[transition-state theory on r2SCAN+rVV10 (no better than guessing on published processes)] bare Cu(111) vs. amorphous Si3N4, NH2 and NH densities 4.3 and 4.3 nm⁻², initial uptake of trimethylaluminium with no inhibitor, precursor partial pressure 10 Pa (remark: this method missed its lab check on sticking probabilities; first steps on ideal surfaces, not a film's selectivity; one patch of a glass that a learned potential made; the limits are for a further step that takes 1 s or no time; the slab has a lower form; this approach missed its lab check on selectivity; uptake on Cu(111) may be too high): lower limit of log_10[R_uptake(Cu(111))/R_uptake(Si3N4)] at 150 °C = -2.6, lower limit of log_10[R_uptake(Cu(111))/R_uptake(Si3N4)] at 250 °C = -2.6, lower limit of log_10[R_uptake(Cu(111))/R_uptake(Si3N4)] at 350 °C = -2.0, upper limit of the log10 uptake-rate ratio Cu(111)/Si3N4 at 150 °C = 0.0, upper limit of the log10 uptake-rate ratio Cu(111)/Si3N4 at 250 °C = 0.4, upper limit of the log10 uptake-rate ratio Cu(111)/Si3N4 at 350 °C = 1.2